{"compound": "Y4ZnSe7", "space_group": "Cm", "method": "r²SCAN", "mean electron effective mass [electron masses]": 0.57}
{"compound": "Zr2N", "space_group": "P-31m", "method": "SevenNet-0 (machine-learned potential)", "formation energy [eV per atom]": -1.25}
{"compound": "VRhIn", "space_group": "P4/nmm", "method": "r²SCAN", "remark": "doubtful", "density of states within about 0.4 eV of the Fermi level [states/eV per atom]": 0.708}
{"compound": "CdMg2O3", "space_group": "P-3m1", "system": "at 4 GPa", "method": "r²SCAN", "remark": "doubtful", "lattice thermal conductivity along the c axis at 300 K [W/(m K)]": 10.43}